Computed values

CaMnCoGe2 in I-4m2, no. 119 by r2SCAN meta-GGA → K0 75 GPa